tetragonal Co9 S8 (space group I4/mmm), neutral S vacancy (4-fold site), 34-atom cell, S-rich by DFT (PBE) (remark: doubtful) => defect formation enthalpy ΔH_f 3.93 eV
triclinic Pt4 S4 Se3 Te1 (space group P1), neutral Se on the Pt site (next to 4 S and 2 Se), 24-atom cell, from the pure elements by LAK (remark: doubtful: it includes the strain energy of another functional's geometry) => defect formation enthalpy ΔH_f 2.98 eV